First-principles data

| compound | space group | method | total magnetic moment per atom [Bohr magnetons per atom] |
|---|---|---|---|
| BaMg7Cd2 | P6/mmm | r2SCAN | 0.00 |
| ScCrTi2O6 | P1 | r²SCAN+U | 0.00 |
| BiOF | I4_122 | HSE06 | 0.00 |
| Li3CuCl4 | P-43m | r2SCAN | 0.00 |